Simulation summary

- a-InGaZnO (In:Ga:Zn = 1:3:6), In atom (neighbours O at 2.03, 2.18, 2.18, 2.22 and 2.38 Å; nearest metal Zn at 2.97 Å; 2.14 Å from the defect) at an O vacancy (charge +1; the missing O was bonded to 1 In, 1 Ga and 1 Zn; nearest metals Ga at 2.1 Å, In at 2.1 Å, Zn at 2.5 Å, Zn at 3.2 Å and Ga at 3.4 Å): HSE06 on r²SCAN geometries (remark: a learned potential made the glass; this form is never the stable one in HSE06) net s spin on the atom (in its PAW sphere) 0.020 electrons, net p spin on the atom (in its PAW sphere) 0.012 electrons, net d spin on the atom (in its PAW sphere) 0.003 electrons
- amorphous HfF4, reaction Hf* + 4 F* + pyridine(g) → Hf vacancy + HfF4(py)(g) (py = pyridine) at a top Hf atom (originally bonded to 6 F), 1.39 nm² cell: ωB97M-V//r²SCAN+rVV10 (remark: not checked against measurements; one site of one small amorphous model) overall reaction energy per atom removed 1.87 eV
- wurtzite GaN in which Be replaces 18.8% of the cations and 6.25% of the N sites are left vacant for charge compensation, fully relaxed, single Ga39Be9N45 SQS, single domain: r²SCAN+rVV10 (remark: not checked against measurements) elastic constant C11 315 GPa, elastic constant C12 122 GPa, elastic constant C13 92 GPa, elastic constant C33 350 GPa, elastic constant C44 83 GPa
- a-InGaZnO (In:Ga:Zn = 2:3:1), O atom (bonded to 3 In and 1 Zn at 2.00 to 2.23 Å), quenched sample no. 1, free of defects: r2SCAN (remark: such values missed their lab check; a learned potential made the glass) quadrupole coupling C_Q of ¹⁷O 2.46 MHz, field-gradient asymmetry η 0.61
- AuAl2 [Fm-3m], interstitial N, most stable site, N next to 4 Al and 1 Au: r2SCAN vibrational energy ħω of N in the fixed host (lowest of three modes) 53 meV, vibrational energy ħω of N in the fixed host (middle of three modes) 54 meV, vibrational energy ħω of N in the fixed host (highest of three modes) 54 meV
- HfO2 in the amorphous state, reaction Hf-O + H2 → Hf-H + H-O of one molecule with one Hf-O bond, one bond chosen as representative, 2.2 Å long, coordination 8 O at the attacked Hf and 3 Hf at the leaving O, angles to the bond at that O 103° and 144°: r²SCAN on r²SCAN+rVV10 geometries (remark: not checked against measurements; a learned potential made the glass; the search is unsure in glasses with a metal) energy of the molecule beside the bond before it reacts (relative to the free gas and the empty glass) 0.51 eV
- Gd-doped polar orthorhombic HfO2 (Pca2₁) with Gd on 12.5% of cation sites and charge-compensating vacancies on 3.12% of O sites, (001) layer biaxially strained by +2%, one Hf28Gd4O62 quasirandom cell, no configurational averaging: LDA (remark: not checked against measurements) mean static permittivity (at fixed strain) 23.6, static permittivity normal to the film (at fixed strain) 24.5, mean optical permittivity 5.02, static permittivity along the long axis a (at fixed strain) 20.6, static permittivity along b (at fixed strain) 25.6, static permittivity along the polar axis c (at fixed strain) 24.5
- free pair of neutral sodium and copper atoms, head-on impact, CM-frame energies, lowest electronic state obtained: scalar-relativistic CCSD(T) (remark: not checked against measurements; less sure, as one determinant describes the pair poorly) distance of closest approach (at 30 eV) 1.100 Å
- neutral loss of SH on electron ionization of gas-phase TiH3(SH) (giving rearranged TiH3⁺ + 2e⁻): B2GP-PLYP-D3(BJ)//ωB97X-D3(BJ) (remark: not checked against measurements) thermochemical threshold energy at 0 K 10.33 eV
- gaseous SeCl(NHMe), name: chloro(methylamido)selenium: ωB97M-V//ωB97X-D3(BJ) (remark: not checked against measurements; spin-contaminated) anion vertical detachment energy (the anion is in loosely held pieces) 4.23 eV
- interstitial N at the coincidence interface of RuAl(110) with Si-terminated 3C-SiC(111), one solute atom per 1.64 nm², matched at 13:20 surface cells, rotated by 16.1°, SiC strained by 0.8% and -1.3%: r2SCAN (remark: not checked against measurements; an idealized interface, with no sites tried inside the SiC; includes a transfer of charge that parted faces wouldn't have) free-surface segregation energy from an interstitial site in bulk RuAl (negative if bound) (solute on the SiC fracture surface) -1.73 eV
- zirconium oxide ZrO2 [Pca21], substitutional Bi on the Zr site, atoms exchanged with reservoirs of the pure elements: r²SCAN with HSE06 band edges (remark: not checked against measurements) formation energy with Fermi level in mid gap 7.99 eV, most stable charge with Fermi level in mid gap -1 e
- a-InGaZnO (In:Ga:Zn = 3:1:1), O atom (bonded to 3 In and 1 Zn; 3.16 Å from the defect) at an O vacancy (charge +2; the missing O was bonded to 2 In and 1 Zn; nearest metals In at 2.6 Å, In at 2.6 Å, Zn at 2.9 Å, Ga at 3.1 Å and In at 3.5 Å): HSE06 on r²SCAN geometries (remark: such values missed their lab check; a learned potential made the glass; includes a lasting rearrangement of the glass) quadrupole coupling C_Q of ¹⁷O 1.46 MHz
- wurtzite-structure GaN containing 16.7 at.% calcium and 16.7 at.% titanium relative to total cations, fully relaxed, single Ga32Ca8Ti8N48 SQS, single domain: r2SCAN (remark: not checked against measurements) elastic constant C11 259 GPa, elastic constant C12 125 GPa, elastic constant C13 106 GPa, elastic constant C33 240 GPa, elastic constant C44 69 GPa
- S at the Σ11 (113)[1-10] symmetric tilt grain boundary in fcc Rh, 1.19 solute atoms per nm²: PBEsol (remark: the same calculation in r2SCAN missed its lab check) segregation energy from its most stable site in bulk Rh (negative if bound) (most stable site) -0.68 eV
- wurtzite GaN with Sc on 58.3% of the cation sites, stress-free, one quasi-random Sc28Ga20N48 cell: HSE06 (remark: this method missed its lab check) calculated band gap (counting any defect levels) 3.72 eV
- interfacial Ge dangling bond (Si₂Ge back-bonds) at SiO2 on unstrained Si0.25Ge0.75(001), 0.9 Å into the Si0.25Ge0.75 from interface 1, total charge 0, reaction: Ge-H → bare Ge + H in a nearby bond: r2SCAN (remark: one path at one site in one model; the same calculation in HSE06 missed its lab check) forward barrier 2.12 eV
- the gas-phase abstraction Ru(C2H5)Cp(CO)2 + CH3 → Ru(CH3CH)Cp(CO)2 + CH4: ωB97M-V//ωB97X-D3(BJ) Eckart tunneling factor at the highest transition state (100 °C) 6.5, Eckart tunneling factor at the highest transition state (200 °C) 3, Eckart tunneling factor at the highest transition state (300 °C) 2.1, Eckart tunneling factor at the highest transition state (400 °C) 1.7
- single Se interstitial in the interior of a freestanding, 2% biaxially compressed 2H-WSe2 monolayer: dielectric-dependent range-separated hybrid r²SCAN (remark: the same atoms are lower as another defect; such values missed their lab check) transition level above valence band (+2/+1) 0.21 eV, transition level below conduction band (+2/+1) 2.46 eV, transition level relative to the vacuum level (+2/+1) -5.49 eV, transition level above valence band (+1/0) 1.09 eV, transition level below conduction band (+1/0) 1.58 eV, transition level relative to the vacuum level (+1/0) -4.61 eV
- amorphous Si3N4 with 4.3 NH2 and 4.3 NH per nm², reaction [C6H5S]* + HfCp(NMe2)3 → NMe2* + [C6H5S]Hf(C5H5)(NMe2)2 (HfCp(NMe2)3 = (cyclopentadienyl)tris(dimethylamido)hafnium) at a full inhibitor layer of benzenethiol (bound by PhSH + NH2* → C6H5S* + NH3; 3.4 per nm²), 1.16 nm² cell, gas at 10 Pa: transition-state theory on rev-vdW-DF2//r²SCAN+rVV10 (remark: not checked against measurements; from a constrained structure, not a true saddle; its edge-sharing tetrahedra may be unusually reactive; one patch of a glass that a learned potential made; the slab has a lower form; with estimated vibrations) Arrhenius activation energy of the reaction from the adsorbed state (250 °C) 5.70 eV, log10 of the rate constant of the reaction from the adsorbed state in s⁻¹ (250 °C) -43.9, log10 of the reaction probability per collision (250 °C) -57.7
- reaction Cu(iPr-amd)* + O* → Cu* + CH3CH(CH3)NC(CH3)(O)NCH(CH3)CH3* on Cu(111), iPr-amd: N,N'-diisopropylacetamidinate: harmonic transition-state theory on optB88-vdW//rev-vdW-DF2 (remark: the same calculation in rev-vdW-DF2 missed its lab check on barriers) log10 of the forward rate constant in s⁻¹ (200 °C, per site at unit coverages) -5.1, log10 of the forward rate constant in s⁻¹ (300 °C, per site at unit coverages) -2.1, log10 of the forward rate constant in s⁻¹ (400 °C, per site at unit coverages) 0.0, log10 of the backward rate constant in s⁻¹ (300 °C, per site at unit coverages) 11.9
- a Si dangling bond (backed by two O and one Si) near the interface of SiO2 on Si0.75Ge0.25(110) strained to Si, 1.4 Å into the amorphous SiO2 from interface 1, total charge -1, reaction: Si-H + H in a bond of the channel → bare Si + H2: r2SCAN (remark: one path at one site in one model; the bonds that change differ from those named; the same calculation in HSE06 missed its lab check) energy of the initial state relative to the neutral dangling bond alone, H2 in the gas and an electron at the conduction edge of Si0.75Ge0.25 -0.53 eV, energy of the transition state relative to the neutral dangling bond alone, H2 in the gas and an electron at the conduction edge of Si0.75Ge0.25 1.54 eV
- a-InGaZnO (In:Ga:Zn = 5:1:6), O atom (neighbours In at 2.05 Å (which has 3 O), In at 2.08 Å (5 O), In at 2.22 Å (6 O); 3.63 Å from the defect) at an O vacancy (charge +1; the missing O was bonded to 2 In and 2 Zn; nearest metals In at 2.0 Å, Zn at 2.1 Å, In at 2.2 Å, Zn at 2.6 Å and Ga at 3.6 Å): LAK on r²SCAN geometries (remark: a learned potential made the glass; this form is never the stable one in HSE06) net s spin on the atom (in its PAW sphere) 0.004 electrons, net p spin on the atom (in its PAW sphere) 0.066 electrons
- single Ag atom on free-standing graphene with a C monovacancy whose 3 edge atoms are substituted by N: r²SCAN+rVV10 (remark: not checked against measurements) barrier to pass through the sheet from where it lands 4.47 eV